Computed values

amorphous HfO2 surface at a coverage of 6.7 F atoms per nm², surface Hf atom (bonded to 5 O and F; 4.0 Å below the adsorbate-free surface's top heavy atom) beside reacted SiCl4 (split into Cl3Si (on O) and Cl (on Hf)), coverage 0.84 per nm² / HSE06 ΔSCF on r2SCAN+rVV10 geometries (remark: its lab check passed, but had no case like this; one small patch, and a learned potential made the glass; the surface is metastable, as it has a lower form; its calibration, in a metal, may not carry over; other products may be lower; less sure for a transition metal in a compound) / Hf 4f7/2 binding energy (referenced to the vacuum level of the adsorbate-free surface, calibrated to one measured line) 22.57 eV